First-principles data

compound & symmetry & functional & result \\
\hline
tetragonal FeGa$_{2}$O$_{4}$ & I4$_{1}$/amd, no. 141 & r2SCAN+U+rVV10 & density 5.86 g/cm³; energy above competing phases -25 meV/atom \\
Rb2NiPdF6 & I4/mmm & r2SCAN+U & density 5.10 g/cm³; energy above competing phases 2 meV/atom \\
Ca13Ni2Pb2 & I4/mmm & r2SCAN & density 3.21 g/cm³; energy above competing phases 92 meV/atom; cohesive energy 2.65 eV/atom; states at Fermi level 0.69 per eV per atom \\
Cs2AgScF6 & Fm-3m & r2SCAN & density 4.90 g/cm³; energy above competing phases -36 meV/atom; cohesive energy 4.57 eV/atom \\